- Ge2H2Cl4 (P21/c): EV93 calculated energy gap 4.5 eV